First-principles data

amorphous HfO2 with 6.7 OH per 100 Å² of surface, reaction [C4H9S]* + Hf(MeCp)2Me2 → Me* + [C4H9S]Hf(MeCp)2Me (Hf(MeCp)2Me2 = dimethylbis(methylcyclopentadienyl)hafnium) at a full inhibitor layer of butanethiol (bound by BuSH + OH* → C4H9S* + H2O; 3.3 per nm²), 1.19 nm² cell, gas at 10 Pa / transition-state theory on rev-vdW-DF2//r2SCAN+rVV10 (remark: not checked against measurements; an unconfirmed saddle; in the adsorbed product the ligand only bridges to the surface; one patch of a glass that a learned potential made; the separated products may be too high; with estimated vibrations) / log10 of the net rate per site in s⁻¹ at 150 °C, for this reaction in the absence of competing ones -14.3 / log10 of the net rate per site in s⁻¹ at 250 °C, for this reaction in the absence of competing ones -12.2 / log10 of the net rate per site in s⁻¹ at 350 °C, for this reaction in the absence of competing ones -10.8
rock-salt ZrC (space group Fm-3m), r2SCAN structure / LAK + Boltzmann transport with a constant relaxation time (remark: the same calculation in r2SCAN missed its lab check on Hall coefficients for a constant mean free path; the mean Hall coefficient's sign depends on the scattering that is assumed) / weak-field ordinary Hall coefficient at 295 K -1.87 ×10⁻¹⁰ m³/C
(10-10) surface of AlN with one NH2 group bonded to each outermost aluminum and one hydrogen atom to each outermost nitrogen, band of the N-H stretch of weakly hydrogen-bonded NH bonded to three Al (one mode per cell) at the reacting site after the step N-H* + HfCl4 → N-HfCl3* + HCl, 0.9 nm² cell / r2SCAN+rVV10 (remark: noisy force constants; the product may have lower forms) / band position (harmonic approximation) 3337 cm⁻¹ / ν̃_harm with H replaced by ²H 2436 cm⁻¹
hydroxylated β-Ga2O3(010), with 5.8 terminal OH and 5.8 bridging OH per nm², etch step *Ga + *OH + HF(g) → *Ga-F + H2O(g) (HF turning OH into H2O), 1.37 nm² cell / HSE06-D3(BJ)//r2SCAN+rVV10 (remark: not checked against measurements; a better way to the gas may need less) / overall activation barrier including desorption (largest uphill energy difference from any state to a later one) 1.04 eV
a free-standing (010) film of 6 cation layers cut from polar orthorhombic (Pca21) Hf0.5Zr0.5O2, polar axis c, Hf and Zr in alternate planes, at +1.5% biaxial strain, bare / one-shot HSE06 on r2SCAN+rVV10 orbitals and geometries (remark: not checked against measurements; it may have no barrier to the lower form; only metastable; the k-mesh can miss a band edge) / IP (average of both sides) 8.14 eV / electron affinity averaged over both surfaces 2.90 eV / theoretical bandgap energy (counting any surface states) 5.2 eV
bare (110) face of tungsten, reaction HfCp(NMe2)3 → C11H22HfN3* + H* (by C-H scission; HfCp(NMe2)3 = (cyclopentadienyl)tris(dimethylamido)hafnium) at a full inhibitor layer of methanethiol (bound by MeSH → CH3S* + ½ H2; 8.1 per nm²), less one molecule per cell,, 1.48 nm² cell, gas at 10 Pa / transition-state theory on r2SCAN+rVV10 (remark: not checked against measurements; an unconfirmed saddle; the reference layer relaxed to a lower form; with estimated vibrations) / Arrhenius E_a of the reaction from the adsorbed state at 250 °C 2.15 eV / log10 of the first-order pre-exponential factor for reaction of the adsorbed species in s⁻¹ at 250 °C 8.2 / log10 of the first-order rate constant for reaction of the adsorbed species, in s⁻¹, at 250 °C -12.5 / log10 of the fraction of impinging molecules that react at 250 °C -25.6
alpha-Al2O3 (space group R-3c), interstitial Zn, charge +2, no free-carrier scattering, 1e20 defects/cm³, 300 K, relaxation-time approximation / PBEsol (partly with r2SCAN force constants) + T-matrix and Boltzmann transport (remark: the same calculation in r2SCAN missed its lab check on dopants that give free carriers; the defect's scattering is probably a little low) / upper cutoff frequency for 50% of the cumulative phonon thermal conductivity 3.9 THz / phonon MFP at 50% thermal conductivity accumulation 52 nm
an extra Ru atom in amorphous sp²-bonded BN, charge 0, mean over cells' lowest sites / HSE06 on r2SCAN geometries (remark: not checked against measurements; the glass is a bond-switching model; the glass settled further in some cells) / solution energy relative to an isolated Ru atom -3.40 eV